When InNa3 (space group I4/mmm, No. 139) is calculated with DFT-PBEsol, the average DOS within approximately ±0.4 eV of the Fermi level is 0.487 states/eV per atom.